Computed values

Q: What does r2SCAN give for Pb3Zr6N4 in P-6m2 (NSP calculation)?
A: The ρ is 9.01 g/cc, the cohesive energy is 5.98 eV atom⁻¹ and the D(E_F) is 0.562 per eV per atom.

Q: What does r²SCAN+rVV10 give for Sc7In3S12 in Cm?
A: The calculated direct gap E_g^dir is 1.27 eV.

Q: What does r²SCAN+rVV10 give for LaCdPSe in P3m1?
A: The K_0 is 62 GPa.

Q: What does r2SCAN give for the (010) surface of Ti2VBC2 in Cmcm?
A: The surface energy γ is 2.07 J/m^2.

Q: What does r2SCAN give for LiMgAlNb6O11 in P21/m?
A: The magnetic moment per atom is 0.00 Bohr magnetons per atom.

Q: What does the study of doping limits (r²SCAN, against HSE06's band edges) give for CdAl4As4S in R3m?
A: The n-type doping limit below the conduction band minimum is 0.56 eV and the E_pin(p-type) − E_VBM is 0.46 eV.

Q: What does HSEsol give for S2O5 in P1?
A: The calculated electronic band gap is 6.68 eV.

Q: What does r2SCAN give for W7Mn2Pt3 in P4/mmm?
A: The K_0 is 258 GPa.

Q: What does r2SCAN give for W3Ge in P4/nmm (NSP calculation)?
A: The ρ is 16.67 g/cc, the cohesive energy is 6.89 eV atom⁻¹ and the D(E_F) is 0.20 per eV per atom.

Task: estimate the DD-RSH-CAM with spin-orbit coupling result for Sr3Cd2P2Se2 in R-3m.
Answer: calculated smallest vertical gap relative to the band gap E_g, both from DD-RSH-CAM 0.02 eV

Q: What does r2SCAN give for BaSrHf2O6 in P4/mmm?
A: The formation enthalpy is -3.63 eV atom⁻¹.

Q: What does HSE06 give for marcasite-type RuAs2 in Pnnm?
A: The magnetic moment per atom is 0.00 Bohr magnetons per atom.